Computed values

N on O's site in amorphous InGaZnO4 (at an O site originally bonded to Ga at 1.91 Å, In at 2.14 Å, In at 2.26 Å, In at 2.33 Å, Fermi level at the conduction band minimum, against ½N2 and ½O2) was studied in HSE06 (relaxed in HSE06) (remark: a learned potential made the glass; not checked against measurements, and a related check on crystals missed; one site in one model), where its formation energy (charge +1) equals 6.32 eV, its formation energy (charge 0) equals 4.93 eV and its formation energy (charge -1) equals 3.98 eV.
adsorbed H atom on C2H5-precovered Ru(0001), C2H5 precoverage 3.9 × 10¹⁴ cm⁻² (supercell area of 1.02 nm²) was studied in rev-vdW-DF2 (remark: this method missed its lab check on clean surfaces), where its formation energy (against H2(g)) equals -0.48 eV and its change in adsorption energy from the clean surface (positive if weaker) equals 0.14 eV.
Within r²SCAN+rVV10//rev-vdW-DF2, the MoO(C2H4)F3/Mo(110) adsorption system (remark: the same calculation in rev-vdW-DF2 missed its lab check) is found to have a formation energy (against Mo(s), CH4(g), HF(g), H2O(g) and H2(g)) of -3.50 eV.
Within r²SCAN+rVV10//rev-vdW-DF2, CHCHC adsorbed on the Rh(211) surface precovered with 5.6 × 10^14 O atoms/cm² (supercell area of 1.07 nm²) (remark: the same calculation in rev-vdW-DF2 missed its lab check on clean surfaces; the search may have missed a lower arrangement of the layer; the slab's lower magnetic state isn't used) is found to have a formation energy (against CH4(g) and H2(g)) of 3.45 eV and a change in adsorption energy from the clean surface (positive if weaker) of 0.86 eV.